Calculated properties

| compound | case | theory | remark | piezoelectric strain constant d$_{33}$ [pm/V] | piezoelectric strain constant d$_{31}$ [pm/V] | piezoelectric strain constant d$_{15}$ [pm/V] | thin-film piezoelectric coefficient d33,f along c, substrate-clamped [pm/V] |
|---|---|---|---|---|---|---|---|
| wurtzite-type AlN with calcium substituted on 25% and zirconium on 25% of the cation sites | zero pressure, one Al$_{24}$Ca$_{12}$Zr$_{12}$N$_{48}$ SQS, single-domain state | DFT (LDA) | the same calculation in r2SCAN+rVV10 missed its lab check | 59.4 | -19.7 | -4.0 | 25.89 |